With r2SCAN+rVV10, we obtain for polar orthorhombic ZrO$_2$ (space group 29) with cation-site Ba at 3.12% and compensating O vacancies on 1.56% of the O sublattice (lattice-matched to the polar phase's (001) plane under +3% biaxial strain, own minimum-energy orientation, cation disorder from a single Zr$_{31}$BaO$_{63}$ SQS) a volume per cation site of 35.38 Å³ and a mean in-plane stress (positive if tensile) of 7.5 GPa. Calculations on an isolated system of one neutral silicon atom and one neutral platinum atom (lowest state found, V(r)/(Z_1Z_2e²/4πε_0r)) with scalar-relativistic r2SCAN (remark: not checked against measurements) yield a screening function (0.6 Å apart) of 0.0330, a screening function (0.7 Å apart) of 0.0227 and a screening function (0.8 Å apart) of 0.0159. Calculations on a Zn atom (neighbours O at 1.88, 1.98, 2.00 and 2.08 Å; nearest metal Ga at 2.87 Å) in low-density a-InGaZnO$_4$ (ρ = 4.75 g/cm³) (quenched structure 7, no defects) with HSE06 ΔSCF on r2SCAN geometries (remark: not checked against measurements; a learned potential made the glass) yield a core-level Zn 2p binding-energy shift (relative to its element's mean in the defect-free film) of -0.28 eV. With r2SCAN-D4//ωB97X-D3(BJ), we obtain for the gas-phase dissociative ionization e⁻ + TiF4(AsH3) → TiF4⁺ + AsH3 + 2 e⁻ (remark: not checked against measurements) a thermochemical threshold energy at 0 K of 14.45 eV. Calculations on the reaction RuO4* → RuO3* + O* on Al-terminated RuAl(100) with optB88-vdW//rev-vdW-DF2 (remark: the same calculation in rev-vdW-DF2 missed its lab check; the surface itself rearranges; the barrier may be too low, as DFT didn't follow the whole path) yield an activation barrier from the adsorbed reactant of 0.76 eV. With DD-r2SCAN, we obtain for the C$_{O}$–C$_{O}$ pair in ferroelectric orthorhombic hafnium oxide (most stable geometry for each charge state) (remark: not checked against measurements) a transition level above valence band (+2/+1) of 3.79 eV, a pressure coefficient of the transition level's height above the valence band (+2/+1) of -8 meV/GPa and a pressure coefficient of the transition level's depth below the conduction band (+2/+1) of 19 meV/GPa. With r2SCAN+rVV10, we obtain for MoOCl$_4$ on clean Rh(111) (molecularly adsorbed at 1.01 per nm²) (remark: at best metastable, as a reacted form is lower in r2SCAN+rVV10) a shortest bond from adsorbate Mo to surface Rh of 2.68 Å, a shortest bond from adsorbate Cl to surface Rh of 2.35 Å, a largest change in Mo-Cl bond length on adsorption of 0.172 Å and a largest change in Mo-O bond length on adsorption of 0.019 Å. With r2SCAN+rVV10//rev-vdW-DF2, we obtain for the reaction B2* → 2 B* on Al-terminated γ-TiAl(110) (remark: not checked against measurements; the slab's lower magnetic state isn't used) a reaction energy (each species adsorbed separately) of 0.86 eV.